First-principles data

Q: What does DFT-LDA give for a sheet of Al1 Bi1 Se1 in P2<sub>1</sub>/m (2-layer-thick film)?
A: The electron affinity (EA) is 3.80 eV.

Task: estimate the SG4 result for the (010) surface of LaY3S6 in P21/m (6.0 Å film).
Answer: electron affinity (EA) 3.63 eV